aqueous conversion of [Hf(C2H4NO2)(OH)4]⁻ (distorted octahedral, singlet, ligand bound by 1 amine N and 1 carboxyl O) to [Hf(C2H4NO2)(OH)4(H2O)]⁻ (pentagonal bipyramidal, singlet, ligand bound by 1 amine N and 1 carboxyl O), balanced by liquid water; ligand, in any protonation state: glycinate by r2SCAN-D4/SMD//B3LYP-D4 with no outer waters (remark: not checked against measurements) → change in standard Gibbs free energy at 25 °C 23.3 kJ/mol